Calculated properties

## Lu2AuCu [Pmc21]
r²SCAN+SOC results
density of states within about 0.4 eV of the Fermi level: 0.641 states/eV per atom

## barium silver arsenide Ba4AgAs [P2/m]
DFT-PBEsol results
density of states within about 0.4 eV of the Fermi level: 1.087 states/eV per atom

## Y2RuPt3Ga4 [P-4m2], neutral Ru-on-Pt antisite (5-fold site), 40-atom cell
DFT-PBEsol results
density of states within about 0.4 eV of the Fermi level: 0.522 states/eV per atom

## intermetallic Ta4Cr3 [P6/mmm], neutral tantalum vacancy (VTa) (14-fold site), 28-atom simulation cell
rVV10 results
density of states within about 0.4 eV of the Fermi level: 0.897 states/eV per atom

## InAl5 [P2/m]
vdW-DF-cx results
remark: doubtful
density of states within about 0.4 eV of the Fermi level: 0.363 states/eV per atom

## L12 Ni3Sn
DFT (LDA) results
density of states within about 0.4 eV of the Fermi level: 0.817 states/eV per atom

## tungsten titanium molybdenum telluride W2TiMoTe8 [Pmm2]
r²SCAN+rVV10 results
density of states within about 0.4 eV of the Fermi level: 0.414 states/eV per atom

## Mo4Pd5Pt3 [C2]
DFT-r2SCAN results
density of states within about 0.4 eV of the Fermi level: 0.615 states/eV per atom
energy of mixing from MoPt2 and MoPd2 in the Immm structure: -20.36 meV/atom

## nickel silicide NiSi2 [Fm-3m], neutral nickel vacancy (VNi), 24-atom simulation cell
MS2 results
density of states within about 0.4 eV of the Fermi level: 0.262 states/eV per atom

## intermetallic Pd2Sn [P-62m], lead dopant on a tin site (PbSn) (11-fold site), with 11.1% lead
DFT-r2SCAN results
remark: doubtful
density of states within about 0.4 eV of the Fermi level: 0.285 states/eV per atom

## titanium tantalum gallium nitride Ti3TaGa2N2 [P3m1]
r²SCAN+rVV10 results
density of states within about 0.4 eV of the Fermi level: 0.418 states/eV per atom

## InGeGaTe3 [P3m1], neutral tellurium vacancy (VTe) (next to 3 Ga and 3 In), 24-atom simulation cell
DFT (LDA) results
density of states within about 0.4 eV of the Fermi level: 0.393 states/eV per atom

## intermetallic YScCu2Ga2 [P-3m1], indium dopant on a gallium site (InGa), substitution level 1/12
HSE03 results
density of states within about 0.4 eV of the Fermi level: 0.419 states/eV per atom

## ScAuGa [P-6m2]
DFT-HSE06 results
density of states within about 0.4 eV of the Fermi level: 0.338 states/eV per atom

## titanium niobium antimonide TiNb2Sb [P4_2/mmc], neutral titanium antisite on the niobium site (TiNb), 32-atom simulation cell
MS0 results
density of states within about 0.4 eV of the Fermi level: 1.047 states/eV per atom

## Ta13W3 [Amm2], neutral H interstitial, 32-atom cell
r²SCAN+D3(BJ) results
density of states within about 0.4 eV of the Fermi level: 1.016 states/eV per atom